DFT results

Calculations on the reaction CH3CH(CH3)OH* → CH3CH(CH3)O* + H* on Ru(0001) precovered with 1.3 PhEt per nm² (1.59 nm² cell, PhEt: ethylbenzene) with rev-vdW-DF2 (remark: this method missed its lab check on clean surfaces' barriers; the clean surface's cell may differ in width) yield an energy of the transition state less that on the clean surface, both relative to the gas of 0.00 eV.